Computed values

compound; space group; case; functional; net magnetic moment μ [μB/atom]
Cu₅Co; P2/m, No. 10; -; optB86b-vdW; 0.20
KCrF6; R-3; spins parallel; SOGGA; 0.12